Relaxed structures from a DFT study of C on As's site at the Al core of the 30° Shockley partial in AlAs (F-43m)

They can include metastable forms and reference structures, such as a clean host or a free molecule. Learned potentials proposed many of the starting structures, and made any amorphous part.

The defect in the dipole's cell (Al288As287C, charge +1), relaxed in r2SCAN:
576
Lattice="21.4726 -19.6914 0.9582 20.3661 19.6914 -0.876 0 0 16.0645" pbc="T T T"
As 12.507 9.432 -0.38
Al 14.847 10.234 -0.259
Al 28.769 10.226 -0.307
As 17.216 6.144 -0.207
As 24.188 6.125 -0.169
Al 26.498 6.94 -0.226
Al 19.542 6.952 -0.173
As 19.512 9.41 -0.191
As 26.466 9.396 -0.232
Al 21.834 10.221 -0.184
As 14.871 12.7 -0.239
As 21.833 12.68 -0.152
Al 17.206 13.508 -0.162
Al 24.148 13.494 -0.18
As 21.95 2.853 -0.086
Al 17.287 3.689 -0.138
Al 24.261 3.668 -0.103
As 17.266 15.971 -0.074
As 24.168 15.954 -0.105
Al 15.24 0.419 0.039
Al 22.088 0.398 0.04
Al 19.602 16.803 -0.05
As 12.994 -0.459 0.126
As 26.829 -0.417 0.08
Al 26.907 -2.865 0.24
Al 13.016 -2.923 0.28
Al 29.198 0.291 0.288
As 31.642 -3.52 0.402
Al 10.743 -6.31 0.465
Al 31.641 -6.029 0.49
As 10.778 -3.898 0.469
As 8.402 -7.022 0.595
Al 6.101 -2.903 0.708
Al 34.021 -2.866 0.782
As 6.144 -0.429 0.847
Al 3.904 0.444 0.952
As 34.134 -0.403 1.149
As 41.251 -0.423 1.062
Al 38.951 0.414 1.122
As 4.233 2.887 1.202
Al 6.595 3.69 1.269
As 6.653 6.152 1.37
Al 34.543 3.718 1.451
As 34.569 6.168 1.503
Al 31.895 0.479 1.622
Al 8.998 6.943 1.551
Al 11.34 10.282 1.603
As 11.44 2.822 1.663
As 32.237 2.894 1.673
As 13.704 6.146 1.706
Al 29.953 6.994 1.669
As 29.942 9.439 1.684
As 9.595 -0.614 1.754
Al 13.763 3.685 1.783
Al 27.726 3.682 1.818
As 20.707 6.132 1.844
As 27.663 6.138 1.777
Al 23.024 6.945 1.836
Al 16.038 6.958 1.788
As 16.019 9.419 1.761
As 22.992 9.402 1.822
Al 18.349 10.228 1.816
Al 25.307 10.211 1.784
As 18.362 12.69 1.847
As 25.299 12.669 1.812
As 25.428 2.846 1.904
As 18.459 2.862 1.893
Al 20.778 3.675 1.908
Al 20.687 13.506 1.867
As 20.737 15.968 1.949
Al 23.058 16.801 1.93
C 30.182 -0.369 1.996
Al 25.587 0.384 2.035
As 16.31 -0.413 2.102
As 23.274 -0.423 2.053
Al 11.786 0.407 2.053
Al 18.616 0.409 2.057
As 18.759 -16.816 2.202
Al 21.079 -15.981 2.164
As 21.147 -13.52 2.243
Al 21.141 -6.149 2.249
As 21.083 -3.692 2.181
Al 16.44 -2.87 2.209
Al 23.402 -2.877 2.186
Al 30.377 -2.389 2.208
Al 16.518 -12.703 2.3
Al 23.473 -12.694 2.252
As 16.525 -10.246 2.329
As 23.504 -10.23 2.28
Al 18.842 -9.425 2.283
Al 25.834 -9.4 2.323
As 18.822 -6.967 2.267
As 25.846 -6.93 2.295
Al 14.181 -6.166 2.349
As 14.141 -3.707 2.307
As 28.169 -3.597 2.261
Al 28.179 -6.076 2.36
Al 9.563 -3.016 2.395
As 30.493 -10.267 2.464
Al 11.894 -9.454 2.464
As 11.881 -7.007 2.496
As 32.828 -6.923 2.504
Al 7.24 -6.21 2.612
Al 35.173 -6.153 2.714
As 7.253 -3.758 2.666
Al 7.496 0.416 2.733
As 35.216 -3.683 2.797
Al 37.57 -2.888 2.891
As 2.831 -0.425 2.969
Al 0.54 0.42 3.023
As 37.718 -0.418 3.089
Al 35.431 0.457 3.139
As 7.817 2.827 3.263
As 35.663 2.895 3.441
Al 33.435 6.986 3.534
Al 29.189 0.314 3.619
Al 10.188 3.596 3.604
As 10.18 6.082 3.588
As 12.508 9.429 3.633
Al 31.076 3.771 3.658
As 31.118 6.205 3.665
Al 12.508 6.95 3.691
Al 28.777 10.24 3.701
As 28.871 2.788 3.8
As 14.944 2.86 3.832
As 17.211 6.135 3.811
As 24.191 6.131 3.842
Al 19.538 6.948 3.846
Al 26.501 6.948 3.788
As 19.514 9.408 3.826
As 26.472 9.406 3.783
Al 14.843 10.24 3.756
Al 21.837 10.223 3.834
As 14.861 12.71 3.776
Al 24.164 13.504 3.837
As 21.951 2.855 3.924
Al 17.278 3.677 3.884
Al 24.258 3.673 3.895
As 21.845 12.686 3.864
Al 17.197 13.512 3.853
As 17.249 15.977 3.938
As 24.216 15.97 3.909
As 26.83 -0.407 4.024
Al 22.104 0.4 4.043
Al 19.583 16.802 3.965
As 19.803 -0.419 4.059
Al 15.088 0.411 4.077
As 22.22 -16.81 4.165
Al 17.617 -15.978 4.221
Al 24.553 -15.979 4.176
As 17.609 -3.696 4.213
As 24.592 -3.686 4.212
Al 19.917 -2.874 4.18
Al 26.914 -2.856 4.226
As 12.749 -0.427 4.19
As 17.667 -13.52 4.296
As 24.628 -13.518 4.262
Al 19.987 -12.698 4.258
Al 26.961 -12.699 4.326
As 20.004 -10.238 4.288
As 26.998 -10.231 4.343
Al 15.374 -9.432 4.349
Al 22.327 -9.419 4.283
As 15.354 -6.979 4.34
As 22.316 -6.96 4.264
Al 17.663 -6.153 4.276
Al 24.642 -6.144 4.286
As 31.65 -3.506 4.296
Al 12.958 -2.882 4.3
As 13.067 -10.265 4.438
Al 29.331 -9.407 4.445
As 29.346 -6.924 4.39
Al 10.689 -6.15 4.487
Al 31.657 -6.015 4.454
As 10.645 -3.659 4.499
As 8.395 -6.999 4.608
Al 6.173 -2.901 4.72
Al 34.01 -2.877 4.801
As 6.43 -0.434 4.814
Al 4.088 0.413 4.938
As 41.177 -0.421 5.073
Al 38.879 0.422 5.13
As 34.298 -0.411 5.157
As 4.264 2.87 5.209
Al 6.613 3.68 5.268
As 6.662 6.145 5.373
Al 34.585 3.775 5.486
As 34.589 6.213 5.534
Al 9.003 6.944 5.558
Al 11.338 10.291 5.61
Al 32.236 0.668 5.692
As 11.396 2.792 5.704
As 32.26 3.05 5.686
As 13.693 6.127 5.726
Al 29.947 6.996 5.684
As 29.939 9.441 5.691
Al 27.715 3.643 5.813
Al 13.741 3.66 5.81
As 27.667 6.109 5.777
Al 16.03 6.948 5.803
As 16.015 9.413 5.773
As 22.992 9.398 5.839
Al 18.346 10.225 5.83
Al 25.307 10.206 5.802
As 25.294 12.662 5.834
As 30.139 -0.413 5.945
As 25.413 2.849 5.909
As 18.467 2.861 5.908
Al 20.785 3.674 5.923
As 20.711 6.131 5.86
Al 23.028 6.941 5.852
As 18.362 12.689 5.856
Al 20.687 13.507 5.877
Al 23.061 16.805 5.93
Al 18.631 0.408 6.042
Al 25.593 0.398 6.005
As 20.739 15.97 5.952
As 16.331 -0.419 6.057
As 23.281 -0.422 6.055
As 18.738 -16.814 6.217
Al 21.064 -15.982 6.18
As 21.085 -3.689 6.201
Al 16.441 -2.875 6.209
Al 23.403 -2.876 6.2
As 21.136 -13.523 6.259
Al 16.537 -12.68 6.323
Al 23.461 -12.697 6.268
As 23.492 -10.238 6.295
Al 18.849 -9.416 6.302
Al 25.821 -9.422 6.341
As 18.825 -6.96 6.288
As 25.82 -6.959 6.311
Al 14.185 -6.172 6.348
Al 21.144 -6.146 6.267
As 14.142 -3.714 6.284
As 28.122 -3.667 6.279
Al 30.467 -2.847 6.319
Al 11.659 0.393 6.273
As 16.533 -10.229 6.352
Al 11.893 -9.46 6.445
As 11.883 -7.014 6.441
Al 28.148 -6.131 6.378
As 30.494 -10.266 6.474
As 32.82 -6.912 6.502
Al 7.235 -6.223 6.64
Al 9.536 -3.013 6.632
Al 35.165 -6.144 6.734
As 7.231 -3.775 6.72
As 35.207 -3.673 6.823
Al 37.566 -2.883 6.912
As 2.852 -0.416 6.909
Al 0.551 0.42 6.984
Al 7.365 0.44 6.956
As 37.726 -0.419 7.135
As 9.539 -0.606 7.254
Al 35.44 0.453 7.259
As 7.778 2.861 7.3
As 35.659 2.9 7.476
Al 10.164 3.615 7.633
As 10.17 6.095 7.605
Al 33.426 7.017 7.564
As 12.504 9.434 7.644
Al 31.084 3.798 7.729
As 31.107 6.233 7.684
Al 12.504 6.955 7.704
Al 28.771 10.223 7.717
As 14.968 2.864 7.846
As 28.842 2.874 7.85
As 17.218 6.144 7.826
Al 26.507 6.924 7.802
As 19.513 9.41 7.842
As 26.471 9.383 7.796
Al 14.843 10.237 7.767
As 14.867 12.705 7.784
As 21.955 2.85 7.943
Al 17.291 3.688 7.896
Al 24.264 3.665 7.923
As 24.193 6.121 7.86
Al 19.544 6.951 7.862
Al 21.835 10.22 7.85
As 21.833 12.68 7.881
Al 17.203 13.511 7.865
Al 24.149 13.492 7.854
As 17.264 15.974 7.947
As 24.168 15.953 7.927
Al 28.966 0.428 7.966
Al 19.6 16.804 7.976
As 19.785 -0.414 8.078
As 26.695 -0.428 8.054
Al 15.244 0.42 8.074
Al 22.103 0.396 8.057
As 22.222 -16.813 8.17
Al 17.61 -15.979 8.247
Al 24.557 -15.985 8.179
As 17.596 -3.686 8.231
As 24.583 -3.696 8.227
Al 19.909 -2.87 8.196
As 12.997 -0.458 8.16
As 17.669 -13.52 8.317
As 24.626 -13.526 8.269
Al 19.987 -12.7 8.277
Al 26.963 -12.718 8.336
As 20.004 -10.241 8.305
Al 22.325 -9.425 8.302
As 22.31 -6.967 8.281
Al 24.634 -6.154 8.304
Al 17.655 -6.144 8.294
Al 13.017 -2.923 8.312
Al 26.906 -2.878 8.257
As 26.993 -10.251 8.358
Al 15.367 -9.418 8.369
As 15.341 -6.962 8.36
As 29.337 -6.952 8.411
As 31.686 -3.604 8.407
As 13.05 -10.225 8.459
Al 29.327 -9.429 8.463
Al 10.744 -6.311 8.495
Al 31.665 -6.091 8.501
As 10.779 -3.899 8.501
As 8.403 -7.025 8.622
Al 6.101 -2.904 8.74
Al 34.037 -2.823 8.839
As 6.142 -0.43 8.877
Al 3.901 0.442 8.982
As 41.252 -0.421 9.077
Al 38.953 0.416 9.136
As 34.172 -0.365 9.209
As 4.231 2.885 9.234
Al 6.593 3.687 9.301
As 6.651 6.148 9.403
Al 34.537 3.763 9.515
As 34.585 6.206 9.547
Al 8.997 6.938 9.583
Al 11.342 10.268 9.638
As 11.439 2.823 9.695
As 32.234 3.022 9.694
As 13.701 6.15 9.739
Al 29.949 7.014 9.713
As 29.939 9.456 9.716
As 9.594 -0.615 9.788
Al 13.762 3.688 9.816
As 27.666 6.133 9.815
Al 16.036 6.959 9.819
As 16.016 9.421 9.789
Al 18.347 10.23 9.846
Al 25.314 10.201 9.817
As 25.301 12.661 9.844
As 18.467 2.862 9.927
As 25.423 2.851 9.943
Al 20.787 3.672 9.943
Al 27.72 3.675 9.892
As 20.714 6.129 9.877
Al 23.033 6.939 9.871
As 22.996 9.398 9.854
As 18.358 12.692 9.877
Al 20.684 13.507 9.898
As 30.061 -0.429 9.995
As 20.733 15.97 9.979
Al 23.055 16.801 9.961
As 16.322 -0.41 10.135
As 23.265 -0.426 10.088
Al 11.785 0.407 10.086
Al 18.632 0.409 10.09
Al 25.567 0.398 10.075
As 18.752 -16.816 10.231
Al 21.072 -15.986 10.194
As 21.083 -3.691 10.213
Al 16.444 -2.868 10.242
Al 23.402 -2.88 10.219
As 21.141 -13.527 10.275
Al 16.53 -12.683 10.339
Al 23.466 -12.708 10.284
As 23.489 -10.247 10.312
Al 18.847 -9.417 10.316
As 18.824 -6.961 10.299
As 25.809 -6.973 10.327
Al 21.141 -6.147 10.282
As 14.143 -3.703 10.339
As 28.092 -3.695 10.306
Al 30.408 -2.838 10.339
As 16.532 -10.231 10.363
Al 25.817 -9.433 10.355
Al 14.184 -6.162 10.382
Al 28.136 -6.154 10.396
Al 9.563 -3.018 10.427
Al 32.187 0.667 10.36
As 30.492 -10.275 10.497
Al 11.895 -9.447 10.5
As 11.882 -7.001 10.529
As 32.833 -6.944 10.542
Al 7.241 -6.215 10.644
Al 35.176 -6.16 10.744
As 7.253 -3.762 10.698
As 35.234 -3.695 10.824
Al 7.493 0.414 10.766
Al 37.587 -2.887 10.924
As 2.827 -0.425 10.998
As 37.8 -0.43 11.122
Al 0.534 0.419 11.051
Al 35.507 0.388 11.202
As 7.815 2.825 11.296
As 35.661 2.861 11.472
Al 10.186 3.595 11.637
As 10.178 6.081 11.622
Al 33.432 7.002 11.577
Al 31.141 3.826 11.743
As 31.106 6.256 11.711
Al 12.506 6.951 11.727
As 12.504 9.431 11.676
Al 28.779 10.239 11.742
As 17.212 6.136 11.841
Al 26.511 6.937 11.837
As 26.476 9.397 11.821
Al 14.843 10.235 11.788
As 14.861 12.702 11.808
As 14.945 2.862 11.863
As 28.896 2.853 11.889
Al 17.28 3.677 11.915
Al 24.268 3.67 11.95
As 24.198 6.127 11.882
Al 19.54 6.948 11.876
As 19.514 9.409 11.856
Al 21.837 10.223 11.864
As 21.844 12.686 11.894
Al 17.197 13.509 11.888
Al 24.163 13.503 11.866
As 24.214 15.97 11.94
As 21.96 2.854 11.965
As 17.252 15.971 11.976
Al 19.584 16.801 12
As 19.818 -0.417 12.099
As 26.719 -0.426 12.114
Al 15.091 0.413 12.108
Al 22.124 0.4 12.096
Al 29.021 0.386 12.095
As 22.216 -16.813 12.196
Al 24.549 -15.983 12.207
As 17.612 -3.692 12.246
As 24.578 -3.697 12.248
Al 19.92 -2.872 12.215
As 12.751 -0.425 12.221
Al 17.599 -15.988 12.255
As 17.669 -13.526 12.329
As 24.624 -13.524 12.295
Al 19.986 -12.703 12.291
As 20.001 -10.243 12.321
Al 22.323 -9.425 12.318
As 22.307 -6.967 12.298
Al 24.631 -6.155 12.323
Al 17.666 -6.148 12.31
Al 12.959 -2.881 12.332
Al 26.901 -2.876 12.29
Al 26.958 -12.708 12.36
As 26.993 -10.243 12.377
Al 15.378 -9.424 12.384
As 15.357 -6.971 12.374
As 29.34 -6.947 12.428
As 31.696 -3.586 12.404
As 13.072 -10.25 12.475
Al 29.327 -9.423 12.481
Al 10.689 -6.149 12.522
Al 31.665 -6.076 12.516
As 10.646 -3.658 12.532
As 8.396 -6.999 12.643
Al 6.171 -2.903 12.751
Al 34.072 -2.864 12.835
As 6.425 -0.435 12.846
Al 4.082 0.412 12.971
Al 32.26 0.653 12.971
As 41.197 -0.424 13.116
As 34.414 -0.45 13.238
Al 38.903 0.414 13.179
As 4.262 2.87 13.242
Al 6.611 3.679 13.301
As 6.661 6.144 13.408
Al 34.564 3.759 13.506
As 34.597 6.203 13.562
Al 9.002 6.942 13.594
As 11.396 2.792 13.736
As 32.283 2.992 13.72
Al 29.948 7.001 13.739
As 29.939 9.445 13.739
Al 11.335 10.292 13.66
Al 13.74 3.66 13.841
As 13.692 6.127 13.759
As 27.67 6.109 13.842
Al 16.029 6.948 13.835
As 16.015 9.412 13.806
Al 25.307 10.208 13.833
As 18.466 2.862 13.94
Al 27.742 3.637 13.912
As 20.71 6.132 13.891
Al 23.027 6.942 13.885
As 22.992 9.399 13.87
Al 18.346 10.224 13.861
As 18.362 12.687 13.891
As 25.294 12.664 13.865
Al 20.687 13.506 13.91
As 25.431 2.849 13.966
Al 20.784 3.675 13.957
As 20.739 15.969 13.988
Al 23.061 16.805 13.963
As 16.332 -0.419 14.088
As 23.291 -0.42 14.13
Al 18.631 0.409 14.076
Al 25.607 0.399 14.128
As 18.74 -16.818 14.248
Al 21.062 -15.984 14.213
As 21.083 -3.689 14.237
Al 16.441 -2.875 14.241
Al 23.401 -2.876 14.24
As 30.295 -0.342 14.156
As 21.137 -13.524 14.292
Al 23.462 -12.698 14.301
As 23.492 -10.238 14.329
Al 18.849 -9.416 14.336
As 18.825 -6.96 14.322
As 25.82 -6.958 14.343
Al 21.144 -6.146 14.302
As 14.142 -3.713 14.317
As 28.127 -3.661 14.322
Al 30.46 -2.785 14.348
Al 11.658 0.392 14.303
Al 16.536 -12.682 14.352
As 16.535 -10.23 14.385
Al 25.821 -9.42 14.373
Al 14.186 -6.17 14.382
Al 28.148 -6.123 14.408
As 30.493 -10.269 14.513
Al 11.893 -9.457 14.482
As 11.883 -7.011 14.476
As 32.816 -6.909 14.576
Al 7.235 -6.222 14.675
Al 9.536 -3.013 14.665
Al 35.171 -6.164 14.772
As 7.23 -3.775 14.753
As 35.223 -3.704 14.859
As 2.855 -0.417 14.948
Al 37.574 -2.887 14.954
Al 0.555 0.419 15.028
Al 7.364 0.44 14.988
As 37.753 -0.426 15.193
As 9.538 -0.605 15.285
Al 35.46 0.428 15.267
As 7.778 2.86 15.332
As 35.669 2.877 15.49
As 10.171 6.094 15.639
Al 33.424 7.001 15.582
Al 10.164 3.614 15.666
Al 31.099 3.738 15.733
As 31.118 6.187 15.722
Al 12.505 6.953 15.74
As 28.881 2.772 15.926
As 14.966 2.862 15.877
As 19.774 -0.415 16.116
As 22.224 -16.812 16.205
Al 24.558 -15.982 16.212
Al 19.905 -2.871 16.231
Al 17.614 -15.986 16.278
As 17.67 -13.527 16.347
As 24.629 -13.521 16.302
Al 19.987 -12.701 16.31
As 20.007 -10.242 16.338
Al 22.328 -9.421 16.336
As 22.317 -6.963 16.315
Al 17.653 -6.147 16.327
Al 24.642 -6.145 16.339
As 17.593 -3.689 16.264
As 24.586 -3.69 16.26
Al 26.965 -12.711 16.37
As 26.997 -10.241 16.391
Al 15.364 -9.425 16.399
As 15.339 -6.968 16.393
As 29.337 -6.935 16.443
As 13.049 -10.237 16.491
Al 29.328 -9.416 16.498
